Computed values

Calculations on tetragonal cobalt zirconium phosphide CoZrP$_{2}$ (P4/nmm) (+3% axial strain in the [001] direction) with DFT (r2SCAN) yield a density of states within about 0.2 eV of the Fermi level of 0.536 states/eV per atom, an energy relative to the unstrained cell of 8.556 meV/atom and a uniaxial stress, positive in tension of 6.450 GPa. With SevenNet-0 (machine-learned potential), we obtain for orthorhombic Ag$_{3}$Cu$_{3}$Sn$_{2}$ intermetallic (Amm2) ([010] axis strained by +1%, remaining dimensions unchanged) an energy relative to the unstrained cell of 0.540 meV/atom and a uniaxial stress, positive in tension of 1.001 GPa.